formula  space group  system  theory  remark  result
4H-carborundum  -  Mg–Cl defect pair (Mg_Si–Cl_C), 4H polytype, charge -1, on the C site with 4 Si at 1.88 to 1.90 Å and the Si site with 4 C at 1.88 to 1.89 Å, atom: Si with 3 C at 1.85 Å and 3 Si at 2.46 to 2.48 Å, 2.6 Å from the defect  r²SCAN ΔSCF  such values missed their lab check; the frozen core may make Si's shifts 10 to 20% too large  core-level Si 2p binding-energy shift (relative to the same site in the perfect crystal) -1.43 eV; core-level Si 2p binding-energy shift (relative to the mean over Si's sites in the perfect crystal) -1.45 eV; initial-state part of the Si 2p shift (relative to the same site in the perfect crystal) -0.97 eV; final-state (screening) part of the Si 2p shift (relative to the same site in the perfect crystal) -0.46 eV
rhodium monosilicide  Pnma, no. 62  freestanding 1.91-nm-thick (001)-oriented thin film, 24 atomic planes, both surfaces ending in Si 0.93 Å above the adjacent Rh plane as cut  PBEsol on rescaled r²SCAN geometries  this method missed its lab check on elements' work functions  work function 4.76 eV
dissociation of adsorbed Si₂H₆ into SiH₃SiH₂* and H* on Si-terminated MoSi₂(112) (tetragonal phase) bearing 2.4 (CH₃)₃CN per nm²  -  lateral cell area: 1.65 nm²  optB88-vdW//rev-vdW-DF2  the same calculation in rev-vdW-DF2 missed its lab check on clean surfaces' barriers  activation barrier from the adsorbed reactant 0.84 eV; reverse activation barrier from the separately adsorbed products 1.62 eV; energy of the transition state relative to the gas-phase reactant 0.38 eV
amorphous GaZnO_x (Ga/Zn = 1/5)  -  Zn atom (bonded to 5 O; 2.36 Å from the defect) at an O vacancy holding two H (charge +2; as one H on metal and a hydroxyl; the missing O was bonded to 4 Zn; nearest metals Zn at 1.9 Å, Zn at 1.9 Å, Zn at 2.3 Å, Zn at 2.9 Å and Zn at 3.1 Å)  r2SCAN  such values missed their lab check; a learned potential made the glass  quadrupole coupling C_Q of ⁶⁷Zn -35.7 MHz; field-gradient asymmetry η 0.70
(111) face of silicon with every top atom singly terminated by hydrogen and a subsequent HCl loading of 3.5 nm⁻²  -  recoil ejection of H from the surface, outward normal impulse on the hydrogen atom, bound to 1 surface silicon atom and recessed 0.20 Å from the highest atom, recoil energy 4.468 eV, one trajectory in a 1.15 nm² cell at 0 K  r²SCAN molecular dynamics  -  gain in potential energy (at 1.88 fs) 0.64 eV; gain in potential energy (at 4.04 fs) 1.88 eV; gain in potential energy (at 6.77 fs) 2.93 eV; gain in potential energy (at 10.32 fs) 3.44 eV; gain in potential energy (at 16.21 fs) 3.77 eV
molybdenum  Im3̄m, no. 229  pair of substitutional silicon (replacing molybdenum) and interstitial oxygen atoms, pair at 1.73 Å in a cell of 108 lattice sites, no bridging host atoms, 5 Mo in the first shell of O  r2SCAN  -  change in the relaxation volume on pairing -2.1 Å³; largest displacement of a host atom 0.18 Å; Bader charge of Si 0.26 e; shortest Si-Mo distance 2.53 Å; displacement of Si off the lattice site 0.45 Å; Bader charge of O -1.50 e
zinc-blende SiGe  F4̄3m, no. 216  W-on-Si substitution (W_Si), an ordered alloy, charge 0, spin 1, about Td symmetry, nucleus: Si with 4 Ge at 2.40 Å, 3.95 Å from the atom with the most spin, mean of 12 alike  r²SCAN on HSE06 geometries  the isotropic part lacks core polarization  isotropic ²⁹Si hyperfine coupling a -19.7 MHz; axial ²⁹Si hyperfine coupling b (A∥ = a + 2b) -1.17 MHz
third intermediate in the aqueous cleavage of the W-O bond of WO2(OH)-OWO2OH (a cluster model of WO3) by H2O2 (keeping its O-O bond)  -  3 further explicit waters, etchant at 1 mol/L, a path on which the metal first binds the new group; at this point: with the bond whole and a new group other than water on the metal  B3LYP-D4/C-PCM  -  W-O distance (bond to the leaving group) 1.850 Å